DFT results

oxygen vacancy (V_O) close to the interface between amorphous Y₂O₃ and amorphous SiO₂, at a depth of 3.7 Å in amorphous Y₂O₃ from interface 1, 3-fold coordinated by Y
functional: HSE06
remark: one site in one model; a lower structure may be missing; this method missed its lab check; includes rebonding
Franck–Condon (vertical) transition level from charge +2 to +1, above E_v of a-Y₂O₃: 4.97 eV
Franck-Condon relaxation energy in charge state +1 after the vertical transition from +2: 1.31 eV
Franck–Condon (vertical) transition level from charge +1 to +2, above E_v of a-Y₂O₃: 2.22 eV
Franck-Condon relaxation energy in charge state +2 after the vertical transition from +1: 1.44 eV
offset ΔQ of the potential energy minima in the configuration coordinate diagram, +2/+1: 10.7 amu^½ Å